Calculated properties

Q: What does PET-OMat-S (machine-learned potential) give for the (10-11) surface of SrAg2Te2 (space group P-3m1) (3.5 Å film)?
A: The surface energy γ is 0.24 J m⁻².

Task: estimate the vdW-DF2 result for an isolated sheet of Ti3Te2 (space group I4/mmm, #139) (2L).
Answer: work function 4.32 eV

Q: What does r2SCAN+SOC give for the (110) face of L10 TaIr (8.1 Å slab)?
A: The surface energy γ is 3.15 J m⁻².

Task: estimate the MS1 result for the (100) face of NaAg2Cl3 (space group I4/mmm, #139) (9.7 Å slab).
Answer: electron affinity 3.48 eV

Task: estimate the OFR2 result for Lu at the Au position in TiAu2 (space group I4/mmm, #139) (1 out of 18) (remark: doubtful: it includes the strain energy of another functional's geometry).
Answer: substitution energy E_sub 1.26 eV

Task: estimate the HSE06 result for P at the S position (site 2 of 2) in ScBi3S6 (space group R-3, #148) (1 out of 24).
Answer: theoretical width of the largest electronic gap close to EF 1.204 eV, theoretical highest occupied to lowest unoccupied eigenvalue gap 1.036 eV, total magnetic moment per cell 1 Bohr magnetons and largest local spin magnetic moment μ_spin 0.463 Bohr magnetons

Q: What does BEEF-vdW give for As substituting for Cd in Ag2CdSiS4 (space group Pmn21) (1 in 4)?
A: The total magnetic moment per cell is 0.999 Bohr magnetons and the largest local spin magnetic moment μ_spin is 0.338 Bohr magnetons.

Q: What does PET-OMat-S (machine-learned potential) give for the (10-11) face of Ta7Ir6 (space group R-3m, #166) (8.9 Å slab)?
A: The surface energy γ is 2.60 J m⁻².

Q: What does HSE06+D3(BJ) give for a neutral S-on-Se antisite (site 5 of 5) in Ga7AlSe5S3 (space group P3m1, #156) (48-atom supercell)?
A: The theoretical width of the largest electronic gap close to EF is 1.974 eV and the theoretical highest occupied to lowest unoccupied eigenvalue gap is 1.974 eV.

Task: estimate the HSE06 result for TiNb2Ru6Al3 (space group Immm, #71) (remark: doubtful: it includes the strain energy of another functional's geometry).
Answer: formation energy -0.96 eV/atom

Task: estimate the HSE06 result for the (110) face of BaCaZn (space group P4/nmm, #129) (8.1 Å slab).
Answer: theoretical bandgap energy 0.00 eV

Task: estimate the HISS result for the (100) face of SrYSe2F (space group P4/nmm, #129) (4.1 Å slab) (remark: doubtful: it includes the strain energy of another functional's geometry).
Answer: surface energy γ 0.52 J m⁻²

Task: estimate the HISS result for the (11-20) face of Ba6Pd2Zn (space group P-31m, #162) (11.8 Å slab).
Answer: density of states within about 0.2 eV of the Fermi energy 0.665 states/eV per atom

Task: estimate the HSEsol result for the (010) face of Sr2Pd2Zn3 (space group C2/m, #12) (10.3 Å slab) (remark: doubtful: it includes the strain energy of another functional's geometry).
Answer: surface energy γ 0.96 J m⁻²

Q: What does HSE06 give for the (010) face of NbTi5C6 (space group C2/m, #12) (13.8 Å slab)?
A: The density of states within about 0.2 eV of the Fermi energy is 0.206 states/eV per atom.

Task: estimate the PBEsol result for GdCoSi3 (space group Fmm2, #42).
Answer: B0 132 GPa

Task: estimate the PET-MAD-S 1.6 (machine-learned potential) result for Hg at the Al position in Ba2Al (space group I4/mmm, #139) (1 out of 9).
Answer: substitution energy E_sub -0.91 eV

Q: What does r2SCAN give for a neutral Pd vacancy defect (site 1 of 3) in Ca2Pd3AuSi4 (space group P-4m2, #115) (40-site supercell, all Δμ = 0 relative to the elemental phases)?
A: The energy of formation is 2.16 eV.

Q: What does r2SCAN give for O at the F position (next to 2 Cd) in Rb2MgCdF6 (space group P4/mmm, #123) (1 out of 18)?
A: The total magnetic moment per cell is 1 Bohr magnetons and the largest local spin magnetic moment μ_spin is 0.882 Bohr magnetons.

Task: estimate the PBEsol result for the (001) face of Au5Ag6Sn (space group Immm, #71) (18.4 Å slab) (remark: doubtful).
Answer: density of states within about 0.2 eV of the Fermi energy 0.309 states/eV per atom

Task: estimate the TM result for Mg2Cd3Te5 (space group Imm2, #44) (remark: doubtful: it includes the strain energy of another functional's geometry).
Answer: formation energy -0.53 eV/atom

Task: estimate the HISS result for the (010) face of TaW3Mo4 (space group Immm, #71) (4.5 Å slab).
Answer: density of states within about 0.2 eV of the Fermi energy 0.728 states/eV per atom

Q: What does PBEsol give for In substituting for Cd in BeCdGe2As4 (space group I-4) (1 in 5)?
A: The substitution energy E_sub is 0.22 eV.

Q: What does DD-PBE0 give for F at the O position (1-fold site) in RbInMo2O8 (space group P-3m1, #164) (1 out of 24) (remark: doubtful: differences from other cells or methods may come from unequal k-meshes, smearings or other settings)?
A: The largest local spin magnetic moment μ_spin is 0.471 Bohr magnetons.